monoclinic V₃AlGa₂O₁₂ [C2/m] | r2SCAN+U | density 4.25 g/cm³ | energy above competing phases 21 meV/atom
monoclinic CuP₂ [P2₁/c], temperature: 300 | derived from AMSET without the carriers' screening of phonons (r2SCAN's bands fitted to HSE06's, with spin-orbit coupling), and from the phonons' Boltzmann equation (r2SCAN) | peak figure of merit with holes at 600 K for the lattice scaled from 300 K 2.73
CrSi2-type TaGe₂, (112̄1) surface | DFT-r2SCAN | work function 4.37 eV
orthorhombic BeMgF₄ [Cmcm] | r2SCAN+rVV10 | density 2.94 g/cm³ | energy above competing phases 34 meV/atom | cohesive energy 5.19 eV/atom
orthorhombic FeMgF₄ [Cmmm], temperature: 300 | Boltzmann equation in the hybrid HSE06 (remark: without scattering by spins) | mean lattice thermal conductivity at 300 K by the Boltzmann equation in HSE06 9.00 W/(m K) | lattice thermal conductivity in its worst direction at 300 K by the Boltzmann equation in HSE06 7.34 W/(m K) | ratio of the best direction's lattice thermal conductivity to the worst's at 300 K by the Boltzmann equation in HSE06 1.54
tetragonal Pd₂MnSc [P4/mmm], (110) surface | DFT-r2SCAN | work function 4.00 eV
orthorhombic ZnHg₂Te₃ [Cmc2₁] | DFT-r2SCAN (remark: without spin-orbit coupling) | computed band gap 0.22 eV
monoclinic Sc₆S₅ [C2/m] | r2SCAN with the coupling to phonons | Sommerfeld coefficient γ in r2SCAN, with any correction for spin-orbit coupling 16.70 mJ/(mol K²)
rhombohedral W₃Si₂O₁₃ [R3̄] | DFT-r2SCAN | energy of formation -2.50 eV per atom
orthorhombic Sc₃Sb₂Te [Immm] | r2SCAN+rVV10 | density 5.57 g/cm³ | energy above competing phases 14 meV/atom | cohesive energy 4.68 eV/atom | states at Fermi level 0.37 per eV per atom
monoclinic Ta₂In₃O₆ [C2/m] | r2SCAN+rVV10 | net moment 0.00 μB per atom
rhombohedral Ta₃TiAu₃O₁₁ [R3̄c] | DFT-r2SCAN | volume 12.1 Å³ per atom
tetragonal ZnAc₂BaTe₅ [I4/mcm] | DFT-r2SCAN | volume 35.5 Å³ per atom
monoclinic BeB₄S₇ [C2] | DD-RSH-CAM | computed excess of the least direct gap over the band gap by DD-RSH-CAM 0.24 eV
trigonal LaBa₂As₂Cl [P3̄m1] | DFT-PBEsol | computed least direct gap 0.57 eV
cubic CdPo [F4̄3m], temperature: 300 | Boltzmann equation in PET-MAD, on a structure that the potential relaxed and DFT didn't | mean lattice thermal conductivity at 300 K by the Boltzmann equation in a learned potential 5.79 W/(m K) | lattice thermal conductivity in its best direction at 300 K by the Boltzmann equation in a learned potential 5.79 W/(m K) | lattice thermal conductivity in its worst direction at 300 K by the Boltzmann equation in a learned potential 5.79 W/(m K) | ratio of the best direction's lattice thermal conductivity to the worst's at 300 K by the Boltzmann equation in a learned potential 1.00 | mean lattice thermal conductivity with one isotope of each element at 300 K by the Boltzmann equation in a learned potential 5.83 W/(m K) | mean width of the phonons, as a share of their frequency, at 300 K by the Boltzmann equation in a learned potential 2.01 %